Computed values

When BaNiRuAs2 (space group I-4m2) is calculated with r²SCAN, the maximum ρλ over the transport axes is 25.9 ×10⁻¹⁶ Ω m² and the transport spin polarisation is 2 %.
We ran r²SCAN on Ca6Si2NH (space group P21/c) and found that its electric field gradient Vzz at Si is 1.34 ×10²¹ V/m², its Si-site field-gradient asymmetry parameter is 0.86, its electric field gradient Vzz at N is 0.155 ×10²¹ V/m², its N-site field-gradient asymmetry parameter is 0.99, its size of the N NMR quadrupolar coupling CQ is 0.076 MHz and its highest N NQR frequency is 0.076 MHz.
When Rb3PbIn3O8 (space group R-3m) is calculated with r2SCAN shifted to the HSE06 gap, the refractive index n (λ → ∞) is 1.90, the electronic part of the relative permittivity (εel) is 3.60, the n(589 nm) is 1.95, the static electronic birefringence is 0.096, the 589 nm birefringence is 0.105 and the Abbe value is 21.
We ran r²SCAN on Li4NpS5 (space group I4/m) and found that its atomic volume is 18.1 Å^3/atom.
When Ba4BiS2 (space group Cmcm) is calculated with r2SCAN+rVV10, the magnetic moment per atom is 0.14 Bohr magnetons per atom.
When Ca2Rh3Si5 (space group C2/c) is calculated with r²SCAN, the real part of the dielectric function at 633 nm is 0.12 and the imaginary part of the dielectric constant at a wavelength of 633 nm is 16.
We ran r²SCAN on CdZnGe2As4 (space group I-4) and found that its electric field gradient Vzz at Cd is 1.96 ×10²¹ V/m², its Cd-site field-gradient asymmetry parameter is 0.00, its electric field gradient Vzz at Zn is 1.77 ×10²¹ V/m², its Zn-site field-gradient asymmetry parameter is 0.00, its size of the Zn NMR quadrupolar coupling CQ is 5.22 MHz and its highest Zn NQR frequency is 1.57 MHz.
We ran r2SCAN+rVV10 on LaBiSb2 (space group P4/mmm) and found that its heat of formation is -0.67 eV atom⁻¹.